Simulation summary

Within r2SCAN ΔSCF on HSE06 geometries, an N atom (bonded to 3 Si at 1.64 to 1.80 Å; 2.9 Å from the defect's centre; 4.3 Å into the amorphous Si3N4 from the interface at the Ga face (0001) of GaN) at an N vacancy (charge +1; 5.1 Å into the amorphous Si3N4 from the interface at the Ga face (0001) of GaN) in a stack of GaN capped with Si₃N₄ on its polar surfaces (remark: atoms' shifts narrowly missed their lab check; one small model of the interface; includes a wider rearrangement of the stack; atoms move off their sites; includes this model's interface dipole; not converged with the cell's size) is found to have a core-level N 1s binding-energy shift (relative to the mean line inside the GaN without the defect) of 0.78 eV.
*Ta(CH₃)Cl → *Ta(CH₃) + *Cl on Al₃Ta(110) (Al-terminated) was studied in optB88-vdW//rev-vdW-DF2 (remark: this method puts whole depositions too far uphill), where its reaction energy (each species adsorbed separately) equals 0.66 eV.
Within B3LYP-D4/C-PCM with no outer waters, aqueous [Hf(C2H4NO2)(OH)3(H2O)2] (distorted pentagonal bipyramidal, singlet, ligand bound by 1 O on N and 1 carbonyl O, protonated at amide N; ligand, in any protonation state: acetohydroxamate) is found to have a O-H bond length of the most positive H of 0.971 Å, a zero-point energy of 403.6 kJ/mol and a coordination number of Hf of 7.
Within B2GP-PLYP-D3(BJ)//ωB97X-D3(BJ), cleavage of the Sn(OH)–Cl bond in gas-phase SnCl(OH) (remark: not checked against measurements) is found to have a bond dissociation energy at 0 K of 4.13 eV.
Within ωB97M-V/SMD//B3LYP-D4, Hf silicate Hf-O scission by HF with H₃O⁺ (aqueous, cluster model Hf(OH)₃-OSi(OH)₃) (extra explicit H2O: 3, etchant: 1 mol/L, preassociated, pathway: metal binds incoming ligand first) (remark: this method missed its lab check; the metal has fewer neighbors than in many solids, so may react far more easily than its film; the metal may hold too few waters; ωB97M-V's barriers on metals are below measured ones; forms with a further bridge, which can be much lower, were left out) is found to have a gas-phase electronic part of the Gibbs energy barrier at 25 °C of 99.7 kJ/mol, a continuum solvation part of the Gibbs energy barrier at 25 °C of -51.6 kJ/mol, a zero-point part of the Gibbs energy barrier at 25 °C of 4.9 kJ/mol, a thermal enthalpy part of the Gibbs energy barrier at 25 °C of -6.2 kJ/mol and an entropic (-TΔS) part of the Gibbs energy barrier at 25 °C of 15.9 kJ/mol.
Within rev-vdW-DF2 with spin-orbit coupling, a single InSe sheet on a polar monolayer Ga₂Te₃ substrate of the α-In₂Se₃ structure type (1×1/1×1 stack, matching strain applied to the polar layer, its polarization P switched away → toward InSe) (remark: not checked against measurements; rough, as the gap is nearly or fully closed) is found to have a change in the mean electrostatic potential at InSe's atoms relative to the polar layer's of 0.440 V.
The reaction SiHCl3(g) → SiHCl2* + Cl* (dissociative adsorption; the two halves go to the two atoms of one dimer) at whichever two nearby dimer atoms give the lowest path (bare Ge and bare Ge) on clean Si(001) 2×1 surface terminated by two atomic layers of Ge (2.36 nm² supercell) was studied in HSE06-D3(BJ)//r2SCAN+rVV10 (remark: not checked against measurements), where its adsorption energy before reaction (negative if bound) equals -0.56 eV and its reaction energy (from the separated reactants to the product) equals -1.86 eV.
the exchange reaction Ga(CH₃)₃(g) + SiCl₄(g) → Ga(CH₃)₂Cl(g) + SiCl₃CH₃(g) was studied in ωB97X-D3(BJ), where its activation entropy at 298 K and 1 bar (from separated reactants, singlet path) equals -182.4 J/(mol K) and its zero-point contribution to the activation enthalpy (from separated reactants, singlet path) equals 8.3 kJ/mol.
A substitutional Pt impurity at the C site in 4H-CSi (P6₃mc, no. 186) (4H, C(k) site, q = +2, defect concentration 1×10²⁰ cm⁻³, free-carrier scattering neglected, directionally averaged) was studied in HSE06 (partly with r2SCAN force constants) + T-matrix and Boltzmann transport (remark: the same calculation in r2SCAN missed its lab check on dopants that give free carriers; the defect's scattering is probably a little low; from a small supercell, whose images affect the defect strongly), where its lattice thermal conductivity at 200 K equals 152 W/(m K), its lattice thermal conductivity at 400 K equals 101 W/(m K) and its lattice thermal conductivity at 600 K equals 77.9 W/(m K).
A C atom (in C6H5S; bonded to 2 C and S, and to Co of the surface) of reacted PhSH (split into C6H5S (on Co) and H (on Co)) on bare Co(0001) (coverage 1.19 per nm²) was studied in r2SCAN+rVV10 (remark: other products may be lower), where its bond length C-C equals 1.44 Å, its bond length C-S equals 1.78 Å, its bond length C-Co (to the surface) equals 1.99 Å and its height above the adsorbate-free surface's top heavy atom equals 2.0 Å.
Si-doped SnO₂ (P42/mnm, 4.17% of Sn sites substituted, 1.1×10²¹ cm⁻³) (without spin-orbit coupling, periodic arrangement of neutral dopant atoms, undoped bulk r2SCAN cell dimensions) was studied in LAK on r2SCAN geometries (remark: not checked against measurements), where its shift of the valence band edge on doping (aligned at the host's cores) equals 0.162 eV, its spectral weight kept by the valence band edge equals 84 %, its share of the valence band edge on Si equals 0.0 %, its shift of the conduction band edge on doping (aligned at the host's cores) equals -0.057 eV, its spectral weight kept by the conduction band edge equals 99 % and its share of the conduction band edge on Si equals 1.4 %.
An ordered monolayer of the amine C8H19N (R-NH2 → RNH2*, R = octyl) on clean TiN(100) (2-molecule cell, 4.48 molecules/nm²) was studied in rev-vdW-DF2 (remark: this kind of calculation missed its lab check; such changes were mostly too negative), where its change in work function on coating equals -1.55 eV.
An H atom (neighbours Zn at 1.72 Å (which has 3 O), In at 1.91 Å (4 O); nearest O at 2.51 and 2.58 Å) at an O vacancy holding one H (charge -1; as H on metal; the missing O was bonded to 3 In and 1 Zn; nearest metals In at 2.1 Å, Zn at 2.3 Å, In at 2.5 Å, In at 2.8 Å and Ga at 3.0 Å) in amorphous InGaZnO4 was studied in HSE06 on r2SCAN geometries (remark: such values missed their lab check, which had only other elements; a learned potential made the glass; it may ionize in a larger cell; metals trap two of the electrons, and in HSE06 such forms are almost never as stable as charge +1; includes a lasting rearrangement of the glass), where its quadrupole coupling C_Q of ²H equals 0.049 MHz and its field-gradient asymmetry η equals 0.55.
A substitutional Zn impurity at the Mo site in 2H-MoS₂ was studied in DD-RSH-CAM, where its transition level above valence band (0/-1) equals 0.24 eV, its transition level below conduction band (0/-1) equals 1.22 eV, its transition level above valence band (-1/-2) equals 1.03 eV and its transition level below conduction band (-1/-2) equals 0.44 eV.
The reaction MoCl5 → MoCl4* + Cl* at a full inhibitor layer of butylphosphonic acid (bound by BuPO3H2 + OH* → PC4H10O3* + H2O; 3.4 per nm²), less one molecule per cell, on amorphous TiO₂ with 4.1×10¹⁴ OH/cm² (lateral cell area 1.46 nm², under 10 Pa of gas) was studied in transition-state theory on HSE06-D3(BJ)//r2SCAN+rVV10 (remark: not checked against measurements; from a constrained structure, not a true saddle; one patch of a glass that a learned potential made; the product can fall back, so it assumes a further step that takes 1 s; the reference layer relaxed to a lower form; with estimated vibrations), where its log10 of the net rate per site in s⁻¹, ignoring competing reactions (250 °C) equals -5.2, its log10 of the net rate per site in s⁻¹, ignoring competing reactions (400 °C) equals -7.2 and its log10 of the net rate per site in s⁻¹, ignoring competing reactions (550 °C) equals -8.4.
Within rev-vdW-DF2, surface-bound SiH₃CH₃ on silicon-terminated C54-TiSi₂(111) (remark: this method missed its lab check) is found to have an adsorption energy (negative if bound) of -0.43 eV and a formation energy (against CH4(g), SiH4(g) and H2(g)) of -0.19 eV.